First-principles data

clean C54 TiSi2(001) surface, surface Ti atom (bonded to 8 Si, and to N of the adsorbate; level with the adsorbate-free surface's top heavy atom) beside intact adsorbed pyrrole, at a coverage of 0.64/nm² by r²SCAN on r²SCAN+rVV10 geometries (remark: the thin slab distorts; the surface is metastable, as it has a lower form) => Bader charge of Ti (ground state) 1.32 e, Bader charge of Ti (with the core hole, counting its charge) 0.92 e
TiN(111), with a full layer of O in the places of the next N, and H on one O in three, surface Ti atom (bonded to 3 O, and to O and N of the adsorbate; 0.8 Å above the adsorbate-free surface's top heavy atom) beside intact adsorbed NO, coverage 1.08 per nm² by r²SCAN on r²SCAN+rVV10 geometries (remark: an idealized termination; a bond of the surface opens) => Bader charge of Ti (ground state) 2.20 e, Bader charge of Ti (with the core hole, counting its charge) 1.89 e
bare anatase TiO2(101), surface Ti atom (bonded to 5 O, and to N of the adsorbate; 0.5 Å below the adsorbate-free surface's top heavy atom) beside the adsorbed product of the step Hf(NMe2)4 → Hf(NMe2)3* + NMe2*, coverage 0.86 per nm² by r²SCAN on r²SCAN+rVV10 geometries (remark: the product may have lower forms) => Bader charge of Ti (ground state) 2.26 e
m-hafnium oxide, pair made of the O self-interstitial and a Ti dopant on a Hf site (O_i–Ti_Hf), charge +2, atom: Ti with 8 O at 1.92 to 2.24 Å, part of the defect by r2SCAN => Bader charge of Ti (ground state) 2.29 e
TiN(001)/amorphous HfO2/TiN(001), Ti atom (bonded to 5 N at 1.97 to 2.13 Å; in the electrode's outer plane) in a stack by r2SCAN (remark: one small model of the interface; the stack has a lower, rebuilt form) => Bader charge of Ti (ground state) 1.76 e
amorphous layers of HfO2 and SiO2 between TiN(001) contacts with 1.7 × 10¹⁴ cm⁻² of additional oxygen, Ti atom (bonded to 5 N at 2.00 to 2.14 Å and 1 H at 2.22 Å; bonded to the added H; in the electrode's outer plane against the amorphous HfO2) at H on O's site (2.1 Å into the amorphous HfO2 from the electrode's outer plane) in a stack by r2SCAN (remark: one small model of the interface) => Bader charge of Ti (ground state) 1.84 e
one titanium atom on free-standing monolayer 1H-MoSe2 with a vacancy of one molybdenum and three of its selenium neighbours (cut from the upper face), initial adsorption site, atom arriving from below by r²SCAN+rVV10 => Bader charge of Ti 1.38 e, Hirshfeld moment of Ti 0.00 μB, net spin moment 0 μB, shortest Ti-Se distance 2.47 Å, shortest Ti-Mo distance 2.77 Å
Ti3AlC(001)/amorphous HfO2/Ti3AlC(001), Ti atom (bonded to 1 O at 1.99 Å, 1 C at 2.10 Å and 3 Al at 2.75 to 3.11 Å; in the electrode's outer plane) in a stack by r2SCAN (remark: one small model of the interface; the stack's own moments are left out) => Bader charge of Ti (ground state) 1.31 e